An N atom (bonded to 4 Ga at 1.91 to 2.00 Å; 2.4 Å from the defect's centre; 3.2 Å into the GaN from the interface at the N face (000-1) of GaN) at interstitial H (charge -1; 4.6 Å into the GaN from the interface at the N face (000-1) of GaN) in a stack of GaN with Si3N4 films on its polar faces was studied in r2SCAN ΔSCF on HSE06 geometries (remark: atoms' shifts narrowly missed their lab check; one small model of the interface), where its change in the same atom's N 1s binding energy on introducing the defect equals -0.86 eV.
CdTe (F-43m) ([110] compression with full transverse and shear relaxation) was studied in r²SCAN (remark: past the first instability in r2SCAN), where its interatomic distance of the most elongated Cd-Te neighbor pair at 12% strain in compression equals 2.807 Å, its interatomic distance of the most elongated Cd-Te neighbor pair at 14% strain in compression equals 2.807 Å, its interatomic distance of the most elongated Cd-Te neighbor pair at 16% strain in compression equals 2.807 Å, its interatomic distance of the most elongated Cd-Te neighbor pair at 18% strain in compression equals 2.813 Å, its interatomic distance of the most elongated Cd-Te neighbor pair at 20% strain in compression equals 2.816 Å and its interatomic distance of the most elongated Cd-Te neighbor pair at 22% strain in compression equals 2.828 Å.
Within binary-encounter-Bethe (BEB) theory on G0W0 levels//ωB97X-D3(BJ), gaseous SeS (name: selenium monosulfide) (remark: not checked against measurements) is found to have a k_ion (Maxwellian electrons, kBT = 2 eV) of 3.8e-16 m³/s, a k_ion (Maxwellian electrons, kBT = 3 eV) of 2.7e-15 m³/s, a k_ion (Maxwellian electrons, kBT = 5 eV) of 1.6e-14 m³/s and a k_ion (Maxwellian electrons, kBT = 10 eV) of 7e-14 m³/s.
Within HSE06 ΔSCF on r2SCAN+rVV10 geometries, a C atom (in a molecule with no bond to the surface; bonded to H and 2 C; one of 5 alike) of intact adsorbed aniline on (101) surface of α-cristobalite SiO2 bearing 2.4 trimethylsiloxy and 2.4 OH groups per square nanometer (adsorbed at an areal density of 0.61/nm²) (remark: not checked against measurements; one of several forms of this termination) is found to have a C 1s XPS binding-energy shift w.r.t. C bonded to H and 2 C in gas-phase benzenamine, averaged over 5 such atoms of -0.81 eV.
Within HSE06, Ca/W co-substituted Pca2₁ HfO2 (Ca on 3.12% of cation sites, W on 3.12% of cation sites) (at zero stress, single quasirandom Hf30CaWO64 supercell without domain walls, tensor axes: 1 long axis, 3 along P (P = 0 in fluorite)) (remark: not checked against measurements) is found to have a piezoelectric constant e33 of -1.41 C/m2, a piezoelectric constant e31 of -2.42 C/m2, a piezoelectric constant e32 of -1.54 C/m2, a piezoelectric constant e15 of -0.39 C/m2 and a piezoelectric constant e24 of 0.53 C/m2.
the P6₃mc phase of AlN with 1.39% of its aluminum atoms replaced by germanium (6.7×10²⁰ cm⁻³) (neutral dopants in a periodic supercell, undoped r2SCAN lattice parameters, without SOC) was studied in r²SCAN (remark: not checked against measurements), where its theoretical average majority-spin in-gap impurity band energy relative to the VBM equals 3.87 eV, its theoretical lower edge of the spin-up (majority) impurity band in the bandgap relative to EV equals 3.76 eV, its theoretical in-gap impurity band (IB) upper edge for majority spin (VBM = 0) equals 3.90 eV, its proportion of majority-spin in-gap impurity band states occupied by electrons equals 100 %, its in-gap IB weight on Ge (majority spin, ↑) equals 34 % and its fraction of the majority-spin in-gap impurity band localized on the nearest neighbors of Ge equals 50 %.
A lead-on-gallium substitution (Pb_Ga) in wurtzite GaN (P63mc) (charge 0, spin 1/2, about C3v symmetry, nucleus: Ga with 4 N at 1.93 to 1.96 Å, 5.26 Å from the atom with the most spin, mean of 3 alike) was studied in HSE06 (remark: the isotropic part lacks core polarization), where its gallium-69 hyperfine parameter along the principal axis of weakest coupling equals -12.5 MHz, its intermediate-magnitude principal value of the ⁶⁹Ga hyperfine tensor equals -17.6 MHz and its largest-magnitude principal value of the ⁶⁹Ga hyperfine tensor equals -18.4 MHz.
Within ωB97M-V/C-PCM//B3LYP-D4 with no outer waters and a literature proton hydration energy, the aqueous [Ni(HO2)(H2O)5]²⁺/⁺ couple (ligand, in any protonation state: peroxide) (remark: the same calculation in ωB97M-V/SMD missed its lab check; a ligand is largely a radical, so the oxidation state is only formal) is found to have a standard redox potential (vs. SHE) of 1.32 V.
Chlorine trapped by the molybdenum vacancy in Mo3Si (Pm-3n) (Cl uptake from HCl with H2 evolution, at a site bordered by 6 Mo and 3 Si, counting the cost of creating the vacancy by moving one Mo to its elemental phase) was studied in PBEsol on rescaled r2SCAN geometries (remark: not checked against measurements), where its solution energy E_sol excluding zero-point energy equals 4.54 eV and its zero-point-corrected dissolution energy (zero-point term from r²SCAN) equals 4.54 eV.
A surface Hf atom (bonded to 8 O; 2.1 Å below the adsorbate-free surface's top heavy atom) beside reacted F2 (split into 2 × F (on Hf)) on (-111) face of monoclinic-phase HfO2 hydroxylated to 2.3 terminal and 2.3 bridging OH nm⁻² with 2.3 coadsorbed H2O nm⁻² (adsorbed at an areal density of 0.76/nm²) was studied in PBEsol ΔSCF on r2SCAN+rVV10 geometries (remark: its lab check passed, but had no case like this; its calibration, in a metal, may not carry over; other products may be lower; less sure for a transition metal in a compound), where its Hf 4f7/2 core-level binding energy (CLBE, from the surface's pre-adsorption vacuum level, aligned to one measured peak) equals 20.66 eV.
gaseous MoF5(NHtBu) (name: (tert-butylamido)pentafluoromolybdenum) was studied in binary-encounter-Bethe (BEB) theory on G0W0 levels//ωB97X-D3(BJ) (remark: not checked against measurements), where its total electron impact ionisation cross-section at 100 eV equals 22.9 Å², its total electron impact ionisation cross-section at 200 eV equals 19.7 Å², its total electron impact ionisation cross-section at 500 eV equals 12.4 Å² and its total electron impact ionisation cross-section at 1000 eV equals 7.73 Å².
The reaction Ge-O + NH3 → Ge-NH2 + H-O of one molecule with one Ge-O bond in a-GeO2 (representative 1.76 Å Ge–O bond, attacked Ge with Ge–O distances 1.76, 1.76, 1.76, 1.77 Å, leaving O bonded to 2 Ge at 126° to the bond) was studied in rev-vdW-DF2 on r2SCAN+rVV10 geometries (remark: not checked against measurements; a learned potential made the glass; other bonds change too; includes a lasting rearrangement of the glass), where its energy of the pre-reaction complex relative to the gas-phase molecule and the bare glass equals -0.98 eV.
Within PBEsol, the band of the bend of NH bonded to two Si (the lower in wavenumber of 2 such; one mode per cell) at the reacting site after the step N-H* + SiHCl3 → N-SiHCl2* + HCl on β-Si3N4(0001) with 6.0 NH2/nm² and 6.0 NH/nm² (1.5 nm² supercell) (remark: not checked against measurements; the product may have lower forms) is found to have an out-of-plane IR intensity per cell of 1.3 km/mol.
Within r²SCAN, an N vacancy in the near-interface region of Si3N4 on polar-face Al0.25Ga0.75N (3.3 Å into the Al0.25Ga0.75N from interface 2, the N face, (000-1), of Al0.25Ga0.75N against Si3N4, total charge +2, reaction: H in the N vacancy → the vacancy + H on a nearby anion) (remark: one path at one site in one model; a route with other bond changes is lower; the top is that of another move than the named bonds'; a higher saddle may be missing; more than one step, with one saddle converged; only H's modes are counted; not checked against measurements) is found to have a ZPE(TS) − ZPE(initial state), H isotope of 0.131 eV, a zero-point correction to the forward migration or reaction barrier for ²H of 0.093 eV, a zero-point contribution to the barrier of the back reaction with hydrogen of -0.021 eV, a ZPVE correction to the reverse reaction barrier with D of -0.015 eV, a ZPE correction to the reaction energy (H) of 0.153 eV and a zero-point energy correction to the reaction energy, with deuterium of 0.108 eV.
cobalt interstitial in amorphous LaAlO3 (q = +2 e, Fermi level in mid-gap, arithmetic mean over the global-minimum sites of the cells) was studied in HSE06 on r2SCAN geometries (remark: not checked against measurements; a learned potential made the glass), where its solution energy relative to a free Co atom equals -3.61 eV.
A Ga atom (bonded to 4 O; 2.51 Å from the defect) at interstitial H (charge -1; as a hydroxyl; nearest metals Ga at 2.5 Å, Zn at 2.5 Å, Ga at 2.5 Å, Ga at 2.7 Å and Ga at 2.8 Å) in amorphous oxide of Ga and Zn in the atomic ratio 2:1 was studied in r²SCAN (remark: such values missed their lab check; a learned potential made the glass; metals trap two of the electrons), where its ⁷¹Ga QCC (C_Q) equals -9.5 MHz and its electric field gradient asymmetry parameter equals 0.62.